Computed values

crystal; symmetry; method; result
RbCuFeF6; P1; DFT (r2SCAN); "largest local moment 3.95 μB; saturation magnetisation μ_0M_s 0.00 T; energy of the lowest non-ferromagnetic order relative to the ferromagnetic state -55 meV per magnetic atom"
RbLiOs2O6; P6_3/mmc; DFT (r2SCAN); "largest local moment 0.82 μB; saturation magnetisation μ_0M_s 0.00 T; energy of the lowest non-ferromagnetic order relative to the ferromagnetic state -103 meV per magnetic atom"
TlMnO3; Pnma; r²SCAN+U; "largest local moment 3.51 μB; saturation magnetisation μ_0M_s 0.81 T; unsigned degree of spin polarisation at E_F 83 %; energy of the lowest non-ferromagnetic order relative to the ferromagnetic state 25.3 meV per magnetic atom"
Li2MnBr6; R-3; r²SCAN+rVV10; "largest local moment 3.18 μB; saturation magnetisation μ_0M_s 0.16 T; energy of the lowest non-ferromagnetic order relative to the ferromagnetic state 3 meV per magnetic atom"
Sr2Cu2CoO2Se2; I4/mmm; DFT (r2SCAN); "largest local moment 2.39 μB; saturation magnetisation μ_0M_s 0.00 T"
LaYCo6Ni4; P6/mmm; DFT (r2SCAN); "largest local moment 1.86 μB; saturation magnetisation μ_0M_s 0.78 T; unsigned degree of spin polarisation at E_F 71 %; energy of the lowest non-ferromagnetic order relative to the ferromagnetic state 6 meV per magnetic atom"
YFe2B2; I4/mmm; DFT (PBE); "largest local moment 0.71 μB; saturation magnetisation μ_0M_s 0.00 T; unsigned degree of spin polarisation at E_F 0.0 %; energy of the lowest non-ferromagnetic order relative to the ferromagnetic state -6 meV per magnetic atom"
Fe2SnS4; Cmmm; DFT (r2SCAN); "largest local moment 3.26 μB; saturation magnetisation μ_0M_s 0.00 T; unsigned degree of spin polarisation at E_F 0.0 %; energy of the lowest non-ferromagnetic order relative to the ferromagnetic state -129 meV per magnetic atom"
CsFe2F7; P4/mbm; r²SCAN+U; "largest local moment 4.03 μB; saturation magnetisation μ_0M_s 0.00 T; energy of the lowest non-ferromagnetic order relative to the ferromagnetic state -123 meV per magnetic atom"
La5PbBi2; Ama2; DFT (r2SCAN); "largest local moment 0.43 μB; saturation magnetisation μ_0M_s 0.10 T; unsigned degree of spin polarisation at E_F 2 %; energy of the lowest non-ferromagnetic order relative to the ferromagnetic state 6 meV per magnetic atom"
Ra2TiTcO6; Amm2; r²SCAN+rVV10; "largest local moment 1.52 μB; saturation magnetisation μ_0M_s 0.00 T; energy of the lowest non-ferromagnetic order relative to the ferromagnetic state -364 meV per magnetic atom"
Ba3ZnAl2Si3; P-62m; DFT (r2SCAN); "largest local moment 0.04 μB; saturation magnetisation μ_0M_s 0.02 T; unsigned degree of spin polarisation at E_F 22 %; energy of the lowest non-ferromagnetic order relative to the ferromagnetic state 15 meV per magnetic atom"